{"compound": "a-GaZnO (Ga:Zn = 5:1)", "system": "O atom (bonded to 2 Ga and 1 Zn; 3.13 Å from the defect) at an O vacancy (charge +2; the missing O was bonded to 3 Ga; nearest metals Ga at 1.7 Å, Ga at 2.4 Å, Ga at 2.7 Å, Ga at 2.9 Å and Ga at 3.2 Å)", "method": "DFT (r2SCAN)", "remark": "not checked against measurements; a learned potential made the glass; without the cell's charged background, about 0.2 eV higher per unit of positive charge; with the core hole its sign may differ", "O 1s binding energy shift in the initial-state approximation, relative to the O mean in the pristine film [eV]": -0.12, "O 1s binding energy shift without final-state effects, relative to the same atom in the absence of the defect [eV]": 0.12}
{"compound": "OH-terminated m-ZrO2(-111) (4.5 bridging OH nm⁻²)", "system": "C atom (bonded to H, 2 C and Ru; one of 4 alike) of intact adsorbed tricarbonyl(1,3-cyclohexadiene)ruthenium, surface concentration Γ = 0.75 nm⁻²", "method": "PBEsol ΔSCF on r2SCAN+rVV10 geometries", "remark": "its lab check passed, but had no case like this", "EB(C 1s) (adsorbate-free surface E_vac = 0, calibrated to one experimental line) [eV]": 289.80}
{"compound": "amorphous In-Ga-Zn-O (In:Ga:Zn = 1:2:1)", "system": "O atom (neighbours Zn at 1.92 Å (which has 3 O), Ga at 2.00 Å (4 O), Zn at 2.10 Å (5 O), In at 2.11 Å (4 O); 2.46 Å from the defect) at an O vacancy holding one H (charge +1; as H on metal; the missing O was bonded to 1 In, 1 Ga and 1 Zn; nearest metals Ga at 1.8 Å, Zn at 2.3 Å, In at 2.6 Å, Ga at 3.2 Å and Zn at 3.3 Å)", "method": "LAK on r2SCAN geometries", "remark": "such values missed their lab check; a learned potential made the glass", "¹⁷O quadrupole coupling C_Q (eQV_zz/h) [MHz]": 2.01, "asymmetry ηQ of the quadrupole coupling tensor": 0.66}
{"compound": "adsorbate-free TiN(100)", "system": "one impact of a neutral 25 eV Ar atom, normal impact on a slab at 0 K, aimed 0.1 Å off center in the widest gap between top atoms, with top N atoms 1.40 and 1.58 Å off the incident axis, signed depth from the topmost host atom, negative outward", "method": "r2SCAN molecular dynamics", "remark": "one trajectory, not a mean", "kinetic energy carried by the projectile 37.1 fs into the trajectory [eV]": 1.68, "kinetic energy carried by the projectile 78.8 fs into the trajectory [eV]": 1.18, "kinetic energy carried by the projectile 101.3 fs into the trajectory [eV]": 2.37, "kinetic energy carried by the projectile 118.1 fs into the trajectory [eV]": 3.13, "kinetic energy carried by the projectile 149.3 fs into the trajectory [eV]": 4.00, "kinetic energy carried by the projectile 163.5 fs into the trajectory [eV]": 4.00}
{"compound": "intermediate of the gas-phase ligand exchange Sc(Me-amd)Cp2 + Si2H6 → ScHCp2 + CH3NC(CH3)N(CH3)SiH2SiH3", "system": "singlet, with both the old and the new bonds; Me-amd: N,N'-dimethylacetamidinate", "method": "PW6B95-D3(BJ)//ωB97X-D3(BJ)", "remark": "not checked against measurements", "enthalpy at 298 K with respect to the infinitely separated reactants [kJ/mol]": 32.5}
{"compound": "α-Al2O3", "system": "N–Si defect pair (N_O–Si_Al), C1 geometry, q = -2", "method": "DFT (r2SCAN)", "bond length r(N–Si) in the defect centre [Å]": 1.688, "net μ_spin [Bohr magnetons]": 0}
{"compound": "cubic Y2O3", "space_group": "Ia-3, cubic", "system": "substitutional Cu impurity at the Y site (Cu_Y), charge -1, spin 1/2, on the Y site with 6 O at a mean 2.28 Å, about C1 symmetry, nucleus: Y with 6 O at 2.24 to 2.37 Å, 3.33 Å from the atom with the most spin", "method": "DD-PBE0 on HSE06 geometries", "integrated spin magnetization in the atom's Voronoi volume [electrons]": -0.001}
{"compound": "exit-channel complex of the gas-phase Ti(CH3)3F + Al(CH3)3 → Ti(CH3)4 + Al(CH3)2F ligand exchange", "system": "spin multiplicity 1", "method": "r2SCAN-D4//ωB97X-D3(BJ)", "remark": "not checked against measurements", "enthalpy at 298 K with respect to the infinitely separated reactants [kJ/mol]": -58.0}
{"compound": "CoSi2", "space_group": "Fm-3m", "system": "interstitial Os", "method": "RPBE on r2SCAN geometries", "remark": "not checked against measurements", "solution energy of Os relative to bulk Os [eV]": 0.41}
{"compound": "wurtzite GaN", "system": "Mn–N defect pair (Mn_Ga–N_i), charge 0, spin 5/2, about C1 symmetry, nucleus: Mn with 5 N at 1.89 to 2.07 Å, part of the defect and with the most spin", "method": "hybrid DFT (HSE06)", "remark": "a state with opposed spins is lower; not HSE06's ground state", "integrated spin magnetization in the atom's Voronoi volume [electrons]": 3.903, "local s-channel spin population (PAW-sphere projection) [electrons]": 0.024, "l = 1 component of the spin population in the atom's PAW sphere [electrons]": 0.065, "d-orbital spin population in the atom's PAW sphere [electrons]": 3.721}
{"compound": "Ta(CH3O)(CH3)2Cl2 + CH3OH → Ta(CH3O)2(CH3)Cl2 + CH4 (gas-phase protonolysis)", "method": "ωB97M-V//ωB97X-D3(BJ)", "remark": "this method missed its lab check on transition metals' reaction enthalpies", "heat of reaction ΔH at 298 K [kJ/mol]": -167.5, "ΔGr at 1 bar and 100 °C [kJ/mol]": -154.3, "ΔGr at 1 bar and 200 °C [kJ/mol]": -150.4, "ΔGr at 1 bar and 300 °C [kJ/mol]": -146.4, "ΔGr at 1 bar and 400 °C [kJ/mol]": -142.2}
{"compound": "diamond cubic Si", "system": "Au–Ge defect pair (Au_Si–Ge_Si), net magnetization 3 μB (q = 0), 2 μB (q = -1), metastable geometry for q = -1", "method": "HISS", "remark": "the spin is unsure; the pair isn't bound at some charges; from an extrapolated curve; such barriers missed their lab check, and real ones can be far lower", "classical barrier to electron trapping by the defect in charge state 0, from configuration-coordinate curves [eV]": 0.17, "classical barrier for hole capture at charge state -1 (configuration-coordinate diagram) [eV]": 0.87}